Within DFT-r2SCAN, monoclinic Si (C2/m) (+2% uniaxial strain parallel to [100]) is found to have a longest center-to-vertex distance in the Si coordination polyhedron of 2.434 angstrom and an average transverse strain of -0.402 %. Within DFT-r2SCAN, coesite (SiO₂) (C2/c) (+1% (010) biaxial strain) is found to have a longest center-to-vertex distance in the Si coordination polyhedron of 1.624 angstrom and a lattice strain perpendicular to the (010) planes of -0.476 %. monoclinic Si₃C₂ (Cm) (+1.6% (001) biaxial strain) was studied in DFT-r2SCAN, where its longest center-to-vertex distance in the Si coordination polyhedron equals 2.360 angstrom and its lattice strain perpendicular to the (001) planes equals -1.122 %. Within DFT-r2SCAN, orthorhombic Si₃C (Imm2) is found to have a longest center-to-vertex distance in the Si coordination polyhedron of 2.286 angstrom. Within DFT-r2SCAN, orthorhombic Si₄CGe₃ (Amm2) (under an applied pressure of 3 GPa) is found to have a longest center-to-vertex distance in the Si coordination polyhedron of 2.345 angstrom and a volume change of -2.912 %. Within DFT-r2SCAN, wurtz-stannite MgCu₂SiSe₄ is found to have a longest center-to-vertex distance in the Si coordination polyhedron of 2.301 angstrom. orthorhombic SiSn (Imm2) (-1.5% uniaxial strain parallel to [001]) was studied in DFT-r2SCAN, where its longest center-to-vertex distance in the Si coordination polyhedron equals 2.619 angstrom and its average transverse strain equals 0.401 %. orthorhombic GeSi₃ (Pmma) (-1% uniaxial strain parallel to [100]) was studied in DFT-r2SCAN, where its longest center-to-vertex distance in the Si coordination polyhedron equals 2.389 angstrom and its average transverse strain equals 0.194 %. orthorhombic Sn₃Si₂ (Imm2) was studied in DFT-r2SCAN, where its longest center-to-vertex distance in the Si coordination polyhedron equals 2.627 angstrom. orthorhombic Sn₂GeSi (Fmm2) (-0.5% (100) biaxial strain) was studied in DFT-r2SCAN, where its longest center-to-vertex distance in the Si coordination polyhedron equals 2.615 angstrom and its lattice strain perpendicular to the (100) planes equals 0.351 %. orthorhombic HfSi₂GeO₈ (Cmm2) (under an applied pressure of 3 GPa) was studied in DFT-r2SCAN, where its longest center-to-vertex distance in the Si coordination polyhedron equals 1.894 angstrom and its volume change equals -1.127 %. Within DFT-r2SCAN, monoclinic Cu₂SiS₃ (+3% (001) biaxial strain) is found to have a longest center-to-vertex distance in the Si coordination polyhedron of 2.259 angstrom and a lattice strain perpendicular to the (001) planes of -1.848 %. orthorhombic SiS₂ (Ibam) (-3% uniaxial strain parallel to [100]) was studied in HSE06+D3, where its longest center-to-vertex distance in the Si coordination polyhedron equals 2.125 angstrom. orthorhombic Mg₂SiO₄ (Cmc2₁) (under an applied pressure of 20 GPa) was studied in DFT-r2SCAN, where its longest center-to-vertex distance in the Si coordination polyhedron equals 1.829 angstrom and its volume change equals -8.204 %. dehydroxylated pyrophyllite (Al₂Si₄O₁₁) (P1̄) was studied in r2SCAN+D3(BJ), where its longest center-to-vertex distance in the Si coordination polyhedron equals 1.635 angstrom. Within DFT-r2SCAN, orthorhombic Zr₂RuSi₂ (Immm) (+0.5% uniaxial strain parallel to [001]) is found to have a longest center-to-vertex distance in the Si coordination polyhedron of 2.411 angstrom and an average transverse strain of -0.098 %. Within DFT-r2SCAN, orthorhombic ZrSi₂ (Cmcm) (-3% uniaxial strain parallel to [100]) is found to have a longest center-to-vertex distance in the Si coordination polyhedron of 2.957 angstrom and an average transverse strain of 0.854 %. Within DFT-r2SCAN, orthorhombic GeSi₅C₂ (Amm2) (under an applied pressure of 1.5 GPa) is found to have a longest center-to-vertex distance in the Si coordination polyhedron of 2.286 angstrom and a volume change of -1.127 %.